Simulation summary

Q: What does optB86b-vdW give for Au5FCl4 in I4/mmm?
A: The computed energy gap is 0.95 eV.

Q: What does OFR2 give for wurtzite-kesterite Cu2ZnSiS4?
A: The computed energy gap is 1.71 eV.
Experimentally, Cu2ZnSiS4 (α) has a band gap of 3.0 eV (approximate value).

Task: estimate the DFT (LDA) result for W4Se5O3 in Cm.
Answer: computed energy gap 0.59 eV

Task: estimate the LAK result for Cs2Ca2PAs in P4mm.
Answer: computed energy gap 1.94 eV

Q: What does DD-PBE0 give for C10H6O6 in C2/c (at 3 GPa)?
A: The computed energy gap is 4.32 eV.

Task: estimate the DFT-r2SCAN result for Rb4HfS4 in I-42m (at 1 GPa).
Answer: computed energy gap 2.92 eV

Q: What does HSE06+D3(BJ) give for C13H12N2O2 in P-1 (at 1 GPa) (remark: doubtful: the cell isn't fully relaxed)?
A: The computed energy gap is 3.53 eV.

Task: estimate the BLYP result for SrCu2O3 in Pmmn.
Answer: computed energy gap 0.00 eV

Q: What does PBEsol+U give for a free-standing 2D crystal of ZnCl2 (+0.75% biaxial strain in its plane)?
A: The computed energy gap is 4.99 eV.

Q: What does M06 give for K2LiScBr6 in P4/mbm?
A: The computed energy gap is 3.06 eV.

Q: What does DFT-r2SCAN give for Zr2SeS in C2/c?
A: The computed energy gap is 0.00 eV.

Q: What does AM05 give for BaFeSbO6 in P312?
A: The computed energy gap is 0.46 eV.

Task: estimate the HSEsol result for Ca2Ga2O5 in Ima2 (+2% biaxial strain in the (001) plane, other dimensions held).
Answer: computed energy gap 3.47 eV

Task: estimate the DFT (LDA) result for RbMnTe2 in I-4m2.
Answer: computed energy gap 0.00 eV

Task: estimate the PBEsol+SOC result for hexagonal CsVCl3 in P63/mmc.
Answer: computed energy gap 0.20 eV

Q: What does DFT-HSE06 give for H4MnO2Cl2 in C2/m (+1.5% uniaxial strain along [001]) (remark: not the ground state)?
A: The computed energy gap is 5.06 eV.